With r2SCAN meta-GGA, we obtain for AuRhS2 (P2/c) (remark: doubtful: it includes the strain energy of another functional's geometry) a formation energy of -0.43 eV/atom.